{"formula": "InGaAl2N4", "sg": "P-6m2", "xc": "r2SCAN+D3(BJ)-ATM+SOC", "electron effective mass m* [mₑ]": 0.19}
{"formula": "ordered Sc0.5Al0.5N", "sg": "P-6m2", "xc": "GGA-PBE", "electron effective mass m* [mₑ]": 0.25}
{"formula": "BaBiLi", "sg": "P-6m2", "xc": "DFT-LDA", "electron effective mass m* [mₑ]": 0.07}
{"formula": "AlAsIn2P2", "sg": "P3m1", "case": "(0001) in-plane biaxial strain of +3%, no out-of-plane cell relaxation", "xc": "DFT-LDA", "electron effective mass m* [mₑ]": 0.03}
{"formula": "wurtzite MgO", "case": "biaxial ε∥ = +2%, (11-20) plane", "xc": "r²SCAN", "electron effective mass m* [mₑ]": 0.36}
{"formula": "CsI3Pb", "sg": "Pm-3m", "case": "at the lattice parameters of CsPbBr3", "xc": "GGA-PBEsol", "electron effective mass m* [mₑ]": 0.07}
{"formula": "Zn2HfSnO6", "sg": "R3", "xc": "r2SCAN+rVV10", "electron effective mass m* [mₑ]": 0.31}
{"formula": "GeHfO8Si2", "sg": "C2", "xc": "GGA-PBEsol", "electron effective mass m* [mₑ]": 0.62}
{"formula": "WMoS4", "sg": "P-6m2", "case": "+5.4% shear strain between [1-100] and [0001]", "xc": "GFN1-xTB (tight binding)", "remark": "doubtful: it relaxed to a cell whose proportions differ from the given one's by over 8%", "electron effective mass m* [mₑ]": 0.85}
{"formula": "Zn5SSe2Te2", "sg": "Imm2", "case": "-2.4% uniaxial strain along [100], other dimensions held", "xc": "r²SCAN", "electron effective mass m* [mₑ]": 0.14}
{"formula": "InN5Y4", "sg": "Immm", "case": "at the lattice parameters of Sc4InN5", "xc": "DFT-LDA", "remark": "doubtful: the gap is so narrow that the bands may be inverted", "electron effective mass m* [mₑ]": 0.18}
{"formula": "BePb4SSe4", "sg": "I4mm", "xc": "GGA-PBE", "remark": "doubtful", "electron effective mass m* [mₑ]": 0.38}